compound  symmetry  case  method  remark  result
InAlNAs  R3m  -  PET-MAD-S 1.6 (machine-learned potential)  -  energy of formation -0.5 eV/atom
Rb3As5O9  P31m  -  DFT (LDA)  -  hole mass (harmonic mean over directions) 1.823 m_e
Ni5Pd3 intermetallic  I4/mmm  (001) plane strained biaxially by +1%  DFT-PBE  -  density of states within about 0.2 eV of the Fermi level 1.677 states/eV per atom; spin polarisation near the Fermi level -80.69 %; largest spin moment on one atom 0.853 μB; energy relative to the unstrained cell 1.489 meV/atom; mean in-plane stress, positive in tension 2.061 GPa
CoCu3 intermetallic  P-6m2  -  MACE-MPA-0 (machine-learned potential)  without LO-TO splitting  top optical phonon 237 cm-1